Simulation summary

| formula | case | theory | remark | E<sub>a</sub> (from the adsorbed state) [eV] | transition state energy E<sub>TS</sub> referenced to the free reactants [eV] | reverse barrier height measured from the adsorbed product state [eV] |
|---|---|---|---|---|---|---|
| Ge(110) surface with each topmost Ge atom bonded to one H atom | etch step (*Ge)(*GeH)2GeF + HF(g) + H2O(g) → (*Ge)(*GeH)GeF2 + *GeH2 + H2O(g) (HF breaking the Ge-Ge chain bond, with H2O as the proton's relay), lateral cell size: 1.36 nm² | rev-vdW-DF2//r²SCAN+rVV10 | r2SCAN+rVV10 missed its lab check on barriers | 2.14 | 1.23 | 0.98 |